When Zn$_{2}$SSe in P3m1, No. 156 (-1.5% biaxial strain in the (0001) plane) is calculated with LDA, the low-frequency dielectric constant is 9.1. We ran PET-OMat-S (machine-learned potential) on the hafnium tungsten oxide HfWO$_{5}$ in Pmn2$_{1}$, No. 31 (remark: without LO-TO splitting) and found that its top zone-centre optical mode is 923 cm-1.